Simulation summary

We ran SevenNet-l3i5 (machine-learned potential) on Zr4SnC2Se (P-6m2, no. 187) and found that its lowest optical phonon at the zone centre (negative if imaginary) is 66.52 cm⁻¹.